Computed values

r2SCAN molecular dynamics predicts that one impact of a neutral 25 eV F atom on Si(100)-(2×1), with one F on each dimer atom (incident along the normal, on a line that passes 1.31 Å from Si 2.5 Å below the top and 0.63 Å from Si 3.9 Å below the top, slab at 0 K) (remark: not checked against measurements; the slab is thin for this impact; one trajectory, not a mean) has a kinetic energy of the Si ejected from the back of 5.42 eV and an exit angle of the Si ejected from the back (from the normal) of 11 degrees.